r²SCAN predicts that a neutral Al interstitial in ZrTa3Al2C2 (P3m1) (32-atom cell) has a DOS within ~0.4 eV of EF of 0.285 states/eV per atom.
MACE-MPA-0 (machine-learned potential) gives the Ta4NiP(101) surface (#124) (3.8 Å film) an E_surf of 2.27 J/m^2.